Calculated properties

amorphous SiO2 with 4.1 OH per nm², reaction [C2H3O2]* + Mo(C6H6)2 → [C2H3O2]Mo(C6H6)* + C6H6 at a full inhibitor layer of acetic acid (bound by AcOH + OH* → C2H3O2* + H2O; 3.4 per nm²), 1.45 nm² cell, gas at 10 Pa / transition-state theory on optB88-vdW//r²SCAN+rVV10 (remark: not checked against measurements; a structure isn't fully relaxed; from a constrained structure, not a true saddle; one patch of a glass that a learned potential made; the slab has a lower form; with estimated vibrations) / log10 of the reactive sticking coefficient at 250 °C -14.0
clean (0001) facet of Ru, reaction HfI4 → HfI3* + I* at a full inhibitor layer of 3-hexyne (bound by hexyne → C6H9* + ½ H2; 3.2 per nm²), less one molecule per cell,, in-plane cell area 1.57 nm², pressure of the gas 10 Pa / transition-state theory on r²SCAN+rVV10 (remark: not checked against measurements; from a constrained structure, not a true saddle; the inhibitors move aside, over an unknown barrier; the rate leaves out the wait in a deeper state, so may be far too fast; the top may be a constrained point on the way into the layer; with estimated vibrations) / lg(A/s⁻¹) for the forward reaction of the adsorbed reactant, T = 250 °C 13.4 / log10[k(250 °C)/s⁻¹] for the adsorbed precursor state reacting 9.8
planar-constrained hexagonal h-GaN doped with Si on 12.5% of cation sites and charge-balanced by 4.17% cation vacancies, 0 GPa, Ga40Si6N48 quasirandom supercell, single configuration / r²SCAN+rVV10 / cell volume per cation 21.59 Å^3 / lattice constant ratio (c/a) 1.446
adsorbed BHOH on W(110) / rev-vdW-DF2 (remark: this method missed its lab check) / formation energy referenced to gas-phase BH3, H2O and H2 -3.16 eV
thermal ALD of RhAl on Al/Rh-terminated RhAl(110) from Rh(acac)(CO)2, then Al(CH3)3, doses: 10 Pa for 2 s then 100 Pa for 10 s, with 5 s purges, acac: acetylacetonate / a mean-field microkinetic model on rev-vdW-DF2 (worse than guessing on published processes) (remark: this model missed its lab check; the model has no sink for the precursor's carbon, so any that stays limits growth; saturation is unsure, as dense layers rebuild the surface; no growth of RhAl, with solid C favoured; that may be false, as this functional puts deposition too far uphill) / net number of Al atoms deposited per unit area per cycle at 100 °C 0.00 atoms/nm² / net number of Rh atoms deposited per unit area per cycle at 100 °C 0.00 atoms/nm²
Ru2Si (space group Pnma), interstitial N (N_{i}) / DFT (r2SCAN) / defect relaxation volume (192-site supercell) 7.9 Å^3 / shortest defect–Si distance 1.72 Å / net atomic charge of the N defect atom from Bader analysis -1.55 e
non-crystalline In–Ga–Zn oxide with [In]:[Ga]:[Zn] = 3:1:2, In atom (bonded to 6 O at 2.05 to 2.30 Å), quenched, defect-free, sample ID 2 / DFT (r2SCAN) (remark: such values missed their lab check, which had only other elements; a learned potential made the glass) / ¹¹⁵In quadrupolar coupling constant C_Q -238 MHz / electric field gradient asymmetry parameter 0.10
dissociation of CHFCl into CHF and Cl in the gas phase / B2GP-PLYP-D3(BJ)//ωB97X-D3(BJ) (remark: not checked against measurements) / dissociation energy at 0 K 3.49 eV
magnesium oxide (space group Fm-3m), pure shear stress on the (110) plane in the [001] direction / HSE06 on r²SCAN geometries (remark: past the first instability in r2SCAN; on a coarse k-mesh that may miss the band edges) / E_g at the highest stress reached with r2SCAN 4.05 eV
silicon-rich hydrogenated amorphous silicon nitride (SiN:H) with 13% H (modelled as Si52N56H16), reaction Si-N + H2O → Si-OH + H-N of one molecule with one Si-N bond, at one 1.78 Å bond picked for a low transition state, with the attacked Si bonded to 3 N and 1 Si, and the leaving N to 3 Si at angles of 103° and 113° to the bond / PBE0-D3(BJ) on r²SCAN+rVV10 geometries (remark: the glass is a bond-switching model) / computed E_g(Γ) before the molecule arrives 3.99 eV / computed zone-center band gap of the supercell with the intact molecule next to the reaction site 3.97 eV / computed Γ-point band gap of the cell at the transition state 3.96 eV / computed band gap E_g of the simulation cell (Γ point, product) 3.96 eV
surface reaction Mo(NH)F4(ads) → Mo(NH)F3(ads) + F(ads) on the Mo/N-terminated (001) plane of β-Mo2N / RPBE//rev-vdW-DF2 (remark: this method puts whole depositions too far uphill) / reaction energy for separately adsorbed reactants and products -0.35 eV
non-crystalline In–Ga–Zn oxide with [In]:[Ga]:[Zn] = 1:3:2, Zn atom (neighbours O at 1.91, 1.99, 2.04 and 2.15 Å; H at 1.71 Å; nearest metal Ga at 2.98 Å; 1.71 Å from the defect) at interstitial H (charge 0; as H on metal; nearest metals Zn at 1.7 Å, Zn at 1.9 Å, Zn at 2.7 Å, In at 2.8 Å and Zn at 2.8 Å) / HSE06 on r²SCAN geometries (remark: a learned potential made the glass; the isotropic part lacks core polarization; this form is never the stable one in HSE06) / isotropic part of the ⁶⁷Zn hyperfine interaction -2.0 MHz / zinc-67 principal hyperfine parameter A of smallest magnitude -10.1 MHz / intermediate-magnitude ⁶⁷Zn A-tensor principal component -13.9 MHz / zinc-67 principal hyperfine parameter A of largest magnitude 18.2 MHz
(111)-oriented silicon passivated with one hydrogen atom on each topmost atom, ordered monolayer of the alkyne C10H18 (Si-H* + R-C≡CH → Si-CH=CHR*, R = octyl), 2-molecule cell, 5.21 molecules/nm² / optB88-vdW on rev-vdW-DF2 geometries (remark: this kind of calculation missed its lab check; such changes were mostly too negative) / change in work function after coating, taken as the vacuum-level step with band bending neglected -1.13 eV
gaseous GaCl3(NCMe), name: (acetonitrile)trichlorogallium / ωB97X-D3(BJ) / Hirshfeld charge of the gallium atom 0.43 e / Hirshfeld charge on each Cl atom -0.25 e / Hirshfeld charge on the acetonitrile ligand 0.30 e
TaCl5 on bare NiSi(010), Miller indices referred to the Pnma cell with b as the short axis, undissociated, 0.89 molecules/nm² / r²SCAN+rVV10 (remark: the thin slab distorts; the surface is metastable, as it has a lower form; at best metastable, as a reacted form is lower in r2SCAN+rVV10) / total Bader charge summed over the adsorbate atoms, net of nuclear charge -0.66 e / ΔΦ_ads 0.37 eV
Mo(CO) + NO dissociation channel of the isolated Mo(CO)(NO) molecule / PBE0-D3(BJ)//ωB97X-D3(BJ) (remark: not checked against measurements; a ground state's spin is unsure) / dissociation energy at 0 K 2.89 eV